SrSiVBiO8 (P3) was studied in r2SCAN0 (remark: doubtful: it includes the strain energy of another functional's geometry), where its mixing enthalpy with respect to P-3 SrSiV2O8 and P-3 SrSiBi2O8 equals 34.39 meV/atom.